compound  space group  case  functional  remark  result
orthorhombic Hf5TaRu6  Immm, orthorhombic  (001) slab, d_slab = 6.8 Å  PBEsol  -  electronic DOS in a window of about ±0.2 eV centered on the Fermi energy 0.659 states/eV per atom
monoclinic CoPdNi3  Cm, monoclinic  (010) slab, d_slab = 6.4 Å  PBEsol  -  electronic DOS in a window of about ±0.2 eV centered on the Fermi energy 1.407 states/eV per atom; spin polarization P close to the Fermi level -75.94 %; maximum local spin moment 2.025 μ_B
FeCo4Ge  -  film with its surfaces parallel to the (100) planes, thickness t ≈ 15 Å (ordered-cell indices), Ni substitution at the outermost Co sites  HISS  doubtful: the cells may be in different spin or electronic states, so their differences needn't come from the stated change  electronic DOS in a window of about ±0.2 eV centered on the Fermi energy 0.119 states/eV per atom; spin polarization P close to the Fermi level 79.79 %; maximum local spin moment 3.161 μ_B
Ni5Al  Pmmn  (010) surface, 11.1 Å film  r2SCAN  -  electronic DOS in a window of about ±0.2 eV centered on the Fermi energy 0.892 states/eV per atom; spin polarization P close to the Fermi level -52.15 %; maximum local spin moment 0.618 μ_B
orthorhombic Ni5SnAs2  Immm, orthorhombic  (001) slab, d_slab = 5.6 Å  MS-PBEl  -  electronic DOS in a window of about ±0.2 eV centered on the Fermi energy 0.807 states/eV per atom
cubic PdNi4S8  F-43m, cubic  (001) slab, d_slab = 14.2 Å  HSE06  -  electronic DOS in a window of about ±0.2 eV centered on the Fermi energy 0.348 states/eV per atom
orthorhombic W3B  Cmcm, orthorhombic  -  PBEsol  -  electronic DOS in a window of about ±0.2 eV centered on the Fermi energy 0.529 states/eV per atom
BaCu2P2  P4/nmm  (100) surface, 4.2 Å film  r2SCAN+D3(BJ)  -  electronic DOS in a window of about ±0.2 eV centered on the Fermi energy 0.386 states/eV per atom
tetragonal MoCo8  I4/mmm, tetragonal  -  rev-vdW-DF2  doubtful  electronic DOS in a window of about ±0.2 eV centered on the Fermi energy 1.312 states/eV per atom; spin polarization P close to the Fermi level -49.95 %; maximum local spin moment 1.209 μ_B
orthorhombic NiAu5Cu6  Cmmm, orthorhombic  (010) slab, d_slab = 11.7 Å  PBEsol  doubtful  electronic DOS in a window of about ±0.2 eV centered on the Fermi energy 0.290 states/eV per atom
monoclinic ordered Hf0.5Ti0.5Ni  P21/m, monoclinic  (010) slab, d_slab = 7.9 Å  r2SCAN+rVV10  -  electronic DOS in a window of about ±0.2 eV centered on the Fermi energy 0.828 states/eV per atom
Sc3SiN  P4/mbm  (100) surface, 12.1 Å film  r2SCAN  -  electronic DOS in a window of about ±0.2 eV centered on the Fermi energy 0.839 states/eV per atom
hexagonal Hf2Se  P63/mmc, hexagonal  (10-10) slab, d_slab = 11.8 Å  MGGAC  -  electronic DOS in a window of about ±0.2 eV centered on the Fermi energy 0.609 states/eV per atom
orthorhombic Fe3Ir  Pmmn, orthorhombic  -  HISS  -  electronic DOS in a window of about ±0.2 eV centered on the Fermi energy 0.283 states/eV per atom; spin polarization P close to the Fermi level -33.79 %; maximum local spin moment 3.154 μ_B
trigonal ordered Hf0.5Zr0.5Sb0.5As0.5  P-3m1, trigonal  (11-20) slab, d_slab = 7.7 Å  rev-vdW-DF2  -  electronic DOS in a window of about ±0.2 eV centered on the Fermi energy 0.687 states/eV per atom
Pd3Se  Cmcm  (100) surface, 3.8 Å film  TM  -  electronic DOS in a window of about ±0.2 eV centered on the Fermi energy 0.900 states/eV per atom